First-principles data

Compound & Symmetry & Case & Method & Remark & Substitution energy [eV] \\
\hline
tantalum mononitride & No. 194 & tungsten at the tantalum position (site 1 of 2), substituted fraction x = 1/16 & GGA-PBE & - & 1.33 \\
MnS & R-3m & Fe substituting for Mn, 1 in 14 & GGA-PBEsol & - & 0.73 \\
gallium(III) arsenide & No. 156 & phosphorus at the arsenic position, substituted fraction x = 1/18 & LDA & - & -0.16 \\
YSi$_{2}$NbO$_{8}$ & No. 82 & phosphorus at the oxygen position (site 1 of 2), substituted fraction x = 1/16 & AM05 & doubtful: it includes the strain energy of another functional's geometry & 6.72 \\
GaAlAsSb & Pmm2 & Hg substituting for Ga, 1 in 8 & revPBE+D3(BJ) & doubtful: it includes the strain energy of another functional's geometry & 1.19 \\
C15 ZrV2 & Fd-3m & Ta substituting for Zr, 1 in 8 & LDA & doubtful: it includes the strain energy of another functional's geometry & -0.24 \\
Ga$_{2}$Al$_{5}$As$_{5}$Sb$_{2}$ & No. 8 & tin at the aluminum position (site 1 of 5), substituted fraction x = 1/15 & r²SCAN & doubtful & 1.74 \\
HfSiC$_{2}$ & No. 160 & niobium at the hafnium position, 1 in every 7, with +2.25% equibiaxial strain parallel to (0001) in the ordered crystal's frame & LDA & doubtful: it includes the strain energy of another functional's geometry & 0.84 \\
PtPdGeSi & No. 11 & antimony at the germanium position, substituted fraction x = 1/8 & r²SCAN+rVV10 & doubtful: it includes the strain energy of another functional's geometry & 0.71 \\
Ga$_{4}$TeSe$_{2}$S & No. 156 & phosphorus at the selenium position (site 1 of 2), substituted fraction x = 1/8 & PBE+D3(BJ) & - & 1.27 \\
C11b FeAl$_{2}$ & - & zinc at the aluminum position, substituted fraction x = 1/18 & GGA-PBEsol & - & 0.89 \\
LaPd$_{2}$Sb$_{2}$ & No. 129 & strontium at the lanthanum position, substituted fraction x = 1/6 & PET-MAD-S 1.6 (machine-learned potential) & - & 0.56 \\
rhombohedral Ca3SiO5 & R3m & N substituting for O (site 6 of 9), 1 in 15 & MACE-MPA-0 (machine-learned potential) & - & 4.69 \\
MgZn$_{2}$O$_{3}$ & No. 156 & nitrogen at the oxygen position (next to 3 Mg and 1 Zn), substituted fraction x = 1/12 & GGA-PBEsol & - & 5.61 \\
GeBi2Te4 & R-3m & Br substituting for Te (6-fold site), 1 in 16 & optB88-vdW & doubtful: it includes the strain energy of another functional's geometry & -0.62 \\
NiRu3Al4 & Im-3m & Pt substituting for Ni, 1 in 4 & PET-OMat-S (machine-learned potential) & - & -0.93 \\
hexagonal-diamond Ge & P63/mmc & In substituting for Ge, 1 in 36 & WC & doubtful: it includes the strain energy of another functional's geometry & 0.65 \\
copper iron tin sulfide & No. 42 & antimony at the tin position, substituted fraction x = 1/4 & PET-OMat-S (machine-learned potential) & - & 0.89 \\
Al2O3 & R3m & Pb substituting for Al (6-fold site), 1 in 14 & LDA & doubtful: it includes the strain energy of another functional's geometry & 6.44 \\
wulfenite (lead(II) molybdate) & No. 88 & niobium at the molybdenum position, substituted fraction x = 1/4 & SCAN & doubtful: it includes the strain energy of another functional's geometry & 0.28 \\
Sc$_{2}$InGaN$_{4}$ & No. 139 & cobalt at the gallium position, substituted fraction x = 1/4 & SevenNet-0 (machine-learned potential) & - & 1.56 \\
Cd$_{2}$SbTaAs$_{4}$ & No. 25 & sulfur at the arsenic position (next to 2 Cd and 2 Sb), substituted fraction x = 1/16 & GGA-PBEsol & - & -0.65 \\
CoCuAl$_{2}$ & No. 65 & gold at the copper position (next to 6 Al and 4 Co), substituted fraction x = 1/9 & AM05 & doubtful: it includes the strain energy of another functional's geometry & 0.15 \\
SrAg$_{4}$SbBi & No. 160 & magnesium at the silver position (next to 9 Ag, 1 Bi, 3 Sb and 1 Sr), substituted fraction x = 1/16 & LDA & doubtful: it includes the strain energy of another functional's geometry & -0.68 \\
PbSrTi$_{2}$O$_{6}$ & No. 99 & sodium at the strontium position, substituted fraction x = 1/4 & GGA-PBE & - & 4.15 \\
manganese(II) selenide & No. 166 & antimony at the manganese position, substituted fraction x = 1/14 & SevenNet-0 (machine-learned potential) & - & 0.74 \\
MgCd3S4 & R3m & Au substituting for Mg, 1 in 4 & MACE-MPA-0 (machine-learned potential) & - & 3.36 \\
ScGaAl2As4 & I4/mmm & O substituting for As (next to 2 Al, 2 Ga and 2 Sc), 1 in 16 & LAK & doubtful: it includes the strain energy of another functional's geometry & -4.26 \\
TiCoGa5 & P4/mmm & Zr substituting for Ti, 1 in 4 & GGA-PBE & - & -0.58 \\
PtZnSn$_{2}$ & No. 164 & palladium at the platinum position, substituted fraction x = 1/9 & MACE-MPA-0 (machine-learned potential) & - & 0.26 \\
MnZrO$_{3}$ & No. 161 & bismuth at the manganese position, substituted fraction x = 1/8 & GGA-PBE & - & 3.37 \\
cubic indium(III) phosphide & No. 216 & cadmium at the indium position, substituted fraction x = 1/16 & GGA-PBE & doubtful & 0.90 \\